EAM (force field) gives PdPtNi6 (Pmm2) a V/N of 11.7 Å3/atom.
BLYP gives Na2PdC2 (P-3m1) an electron effective mass m* of 0.26 mₑ.